Within r2SCAN, a Mg interstitial defect in V3Ga2C (P4132, cubic) (remark: with one V atom pushed out of its site, with the framework broken) is found to have a binding energy of one added Mg atom of -6.74 eV.

Within a fit to the RPA's screening (on r2SCAN's bands), LiSb3O4I2 (Amm2, orthorhombic) is found to have an inverse range of the screening of 1.26 Å⁻¹.

CdGe3Te4 (Pm, monoclinic) was studied in r2SCAN+rVV10, where its net magnetic moment equals 0.00 μB per atom.

YWB4 (Pbam, orthorhombic) was studied in r2SCAN, where its density equals 8.25 g/cm³, its energy above competing phases equals -44 meV/atom and its cohesive energy equals 6.78 eV/atom.

Within r2SCAN, BaAuZn2Ge (I4mm, tetragonal) is found to have a net magnetic moment of 0.00 μB per atom.

A neutral Cu vacancy in Sc4CuS2 (Cmcm, orthorhombic) (at the Cu-rich extreme) was studied in r2SCAN, where its formation energy equals 1.36 eV.

NiBe8Si7As12P4 (P1, triclinic) was studied in r2SCAN (remark: the magnetic order is undecided), where its largest atomic moment equals 0.78 μB, its magnetisation equals 0.03 T, its size of the spin polarisation at Fermi level equals 48 % and its lead of parallel spins over the best other order equals -16 meV per magnetic atom.

Rb2PtAs2 (Cmcm) was studied in r2SCAN+rVV10, for its lowest face, where its surface energy equals 0.32 J/m² and its ionisation energy of the face equals 1.44 eV.

The (01-15) surface of Au2Cd3 (R-3m) was studied in r2SCAN, where its work function equals 4.47 eV.

Within r2SCAN, La2SiAs (Cmcm, orthorhombic) is found to have a formation energy of -1.29 eV per atom.

Within HSE06, Sr2Zn3O5 (Immm, orthorhombic) is found to have a least vertical distance from the electrons' band to the next, near its edge, in HSE06, up to 5 eV of 2.56 eV.

Within r2SCAN, the V6MnGa (11-20) surface (R-3m, rhombohedral) is found to have a work function of 4.58 eV.

Within r2SCAN+rVV10, BaMg11Hg (C2/m, monoclinic) is found to have a net magnetic moment of 0.00 μB per atom.

the LaMgAl4 (10-12) surface (P6/mmm, hexagonal) was studied in r2SCAN, where its work function equals 3.84 eV.

Within r2SCAN, CsSnSe3 (P-1) is found to have a bulk modulus of 15 GPa.

Within HSE06, Sr3Sb2Te2S4 (R-3m) is found to have a computed least direct gap of 1.27 eV.